DFT results

Task: estimate the LDA result for a (100) film of Sc4GeS3 (about 8 Å thick, with In for the outermost Sc).
Answer: DOS within ~0.2 eV of EF 0.299 states/eV per atom

Task: estimate the r²SCAN result for the (001) surface of PdBiSe (P213) (12.8 Å film).
Answer: DOS within ~0.2 eV of EF 0.375 states/eV per atom

Task: estimate the r2SCAN+SOC result for TiBi2 (100) (Fddd, No. 70) (t_film = 5.7 Å).
Answer: DOS within ~0.2 eV of EF 0.583 states/eV per atom

Task: estimate the LDA result for Au3Ag2 (P4/m).
Answer: DOS within ~0.2 eV of EF 0.253 states/eV per atom

Q: What does PBEsol give for Sc2Cu2Sn (100) (Cmmm, No. 65) (t_film = 8.3 Å) (remark: doubtful)?
A: The DOS within ~0.2 eV of EF is 0.967 states/eV per atom.

Task: estimate the LDA result for the (100) surface of LaRu2GeSi (I4mm) (8.5 Å film).
Answer: DOS within ~0.2 eV of EF 0.821 states/eV per atom

Task: estimate the rVV10 result for a sheet of HfTaSe2Te2 (C2/m) (2 layers) (remark: doubtful).
Answer: DOS within ~0.2 eV of EF 0.530 states/eV per atom

Q: What does r2SCAN+SOC give for Ta5WRu4 (101) (P4/mmm, No. 123) (t_film = 9.4 Å)?
A: The DOS within ~0.2 eV of EF is 0.665 states/eV per atom.

Task: estimate the HSE06 result for PtSi2 (001) (Pnnm, No. 58) (t_film = 12.5 Å).
Answer: DOS within ~0.2 eV of EF 0.402 states/eV per atom

Task: estimate the HSE06 result for the (110) surface of HfZr4Ag (P4/mmm) (8.8 Å film).
Answer: DOS within ~0.2 eV of EF 1.247 states/eV per atom

Task: estimate the LDA result for a (10-10) film of MgLaPd2Ge2 (about 8 Å thick (on the ordered crystal's own axes), with Pt for the outermost Pd).
Answer: DOS within ~0.2 eV of EF 0.383 states/eV per atom

Task: estimate the PBEsol result for IrSnTe4 (010) (C2/m, No. 12) (t_film = 4.1 Å).
Answer: DOS within ~0.2 eV of EF 0.512 states/eV per atom

Task: estimate the r²SCAN result for Ti3GaAl2 (100) (C2/m, No. 12) (t_film = 12.6 Å).
Answer: DOS within ~0.2 eV of EF 0.981 states/eV per atom

Q: What does rev-vdW-DF2 give for Pd6Ge2As (10-10) (P-62m, No. 189) (t_film = 5.9 Å)?
A: The DOS within ~0.2 eV of EF is 0.465 states/eV per atom.

Task: estimate the vdW-DF3-opt1 result for Mg2CdN2 (I4/mmm).
Answer: DOS within ~0.2 eV of EF 0.212 states/eV per atom

Task: estimate the rVV10 result for a free-standing 2D crystal of NiSeS (R-3m, No. 166) (thickness 1 layer).
Answer: DOS within ~0.2 eV of EF 0.483 states/eV per atom